With r2SCAN+rVV10, we obtain for amorphous SbTe (atomic ratio Sb:Te = 54:46) (remark: a learned potential made the glass) a harmonic cV at 500 K of 0.199 kJ/(kg K) and a harmonic cV at 600 K of 0.199 kJ/(kg K).
Calculations on amorphous SiN:H (36 at.% Si, 34 at.% N and 30 at.% H, 2.530 g/cm3) with r2SCAN with HSE06's shift (remark: a learned potential made the glass; this method failed a lab check: refractive index) yield an index of refraction at 633 nm of 2.200.